First-principles data

clean TiN(100), reaction Co(CO)3(NO) → Co(CO)3* + NO*, 1.16 nm² cell / r2SCAN+rVV10 (remark: not checked against measurements) / reaction energy (from the separated reactants to the adsorbed products, with the surface annealed): -2.93 eV
bare (111) face of copper, reaction Ru(tmm)(CO)3 → Ru(tmm)(CO)2* + CO* (Ru(tmm)(CO)3 = tricarbonyl(trimethylenemethane)ruthenium) at a full inhibitor layer of butyl(dimethylamino)dimethylsilane (bound by SiMe2(nBu)(NMe2) → SiC8H20N* + ½ H2; 1.3 per nm²), 1.48 nm² cell / rev-vdW-DF2//r2SCAN+rVV10 (remark: not checked against measurements; the inhibitors move aside, over an unknown barrier) / reaction energy (from the separated reactants to the adsorbed products): -0.49 eV